| formula | case | functional | remark | result |
|---|---|---|---|---|
| polar orthorhombic (Pca21) ZrO₂ with Al on 6.25% of the cation sites and W on 3.12% of the cation sites | cell and ions relaxed to zero stress, single Zr₂₉Al₂WO₆₄ SQS cell, single-domain state, 1 along the long axis, 3 along P measured from the fluorite phase | r2SCAN+rVV10 | not checked against measurements | stiffness coefficient C11 293 GPa; stiffness coefficient C22 365 GPa; stiffness coefficient C33 371 GPa; stiffness coefficient C23 121 GPa; stiffness coefficient C13 85 GPa; stiffness coefficient C12 112 GPa |
| wurtzite Al₀.₈₃Sc₀.₁₇N with 4.17% Y on the cation sublattice | zero external stress, random alloy modelled by one Al₃₈Sc₈Y₂N₄₈ SQS, no domain walls | r2SCAN+rVV10 | not checked against measurements | stiffness coefficient C11 331 GPa; stiffness coefficient C12 145 GPa; stiffness coefficient C13 126 GPa; stiffness coefficient C33 274 GPa; stiffness coefficient C44 102 GPa |
| polar orthorhombic (Pca21) ZrO2 with uncompensated vacancies on 1.56% of the O sites | (001) film at +2% biaxial strain, Zr32O63 cell, single domain, axis 1 the long one and 3 along the polarization as counted from fluorite | PBEsol | not checked against measurements | stiffness coefficient C11 264 GPa; stiffness coefficient C22 343 GPa; stiffness coefficient C33 312 GPa; stiffness coefficient C23 102 GPa; stiffness coefficient C13 76 GPa; stiffness coefficient C12 85 GPa |
| calcium- and germanium-codoped wurtzite AlN, with 25% and 25% of cation sites occupied, respectively | zero external stress, random alloy modelled by one Al₂₄Ca₁₂Ge₁₂N₄₈ SQS, no domain walls | r2SCAN+rVV10 | not checked against measurements | stiffness coefficient C11 257 GPa; stiffness coefficient C12 122 GPa; stiffness coefficient C13 103 GPa; stiffness coefficient C33 252 GPa; stiffness coefficient C44 79 GPa |
| polar orthorhombic (Pca21) Hf₀.₅Zr₀.₅O₂ with Er on 6.25% of the cation sites and compensating vacancies on 1.56% of the O sites | cell and ions relaxed to zero stress, single Hf₁₅Zr₁₅Er₂O₆₃ SQS cell, single-domain state, 1 along the long axis, 3 along P measured from the fluorite phase | HSE06 | not checked against measurements | stiffness coefficient C11 351 GPa; stiffness coefficient C22 396 GPa; stiffness coefficient C33 394 GPa; stiffness coefficient C23 129 GPa; stiffness coefficient C13 105 GPa; stiffness coefficient C12 138 GPa |
| zinc- and molybdenum-codoped wurtzite AlN, with 6.25% and 2.08% of cation sites occupied, respectively | zero external stress, random alloy modelled by one Al₄₄Zn₃MoN₄₈ SQS, no domain walls | r2SCAN+rVV10 | not checked against measurements | stiffness coefficient C11 387 GPa; stiffness coefficient C12 140 GPa; stiffness coefficient C13 108 GPa; stiffness coefficient C33 351 GPa; stiffness coefficient C44 113 GPa |
| calcium- and titanium-codoped wurtzite AlN, with 8.33% and 8.33% of cation sites occupied, respectively | (0001) film, +3% epitaxial strain, one Al₄₀Ca₄Ti₄N₄₈ SQS supercell, single-domain state | r2SCAN | not checked against measurements | stiffness coefficient C11 296 GPa; stiffness coefficient C12 105 GPa; stiffness coefficient C13 110 GPa; stiffness coefficient C33 223 GPa; stiffness coefficient C44 116 GPa |
| boron- and lanthanum-codoped wurtzite AlN, with 8.33% and 8.33% of cation sites occupied, respectively | zero external stress, random alloy modelled by one Al₄₀B₄La₄N₄₈ SQS, no domain walls | r2SCAN | not checked against measurements | stiffness coefficient C11 305 GPa; stiffness coefficient C12 118 GPa; stiffness coefficient C13 115 GPa; stiffness coefficient C33 322 GPa; stiffness coefficient C44 95 GPa |